| formula | space group | functional | elastic constant C44 [GPa] | Voigt-Reuss-Hill Poisson ratio ν_VRH | vL (polycrystal) [km/s] | transverse acoustic velocity vT in polycrystalline form [km/s] | ΘD (elastic) [K] |
|---|---|---|---|---|---|---|---|
| Ba2GeSiN4 | I-4, tetragonal | PET-OMAD-S+D3(BJ) (machine-learned potential) | 64.22 | 0.312 | 5.707 | 2.981 | 406.5 |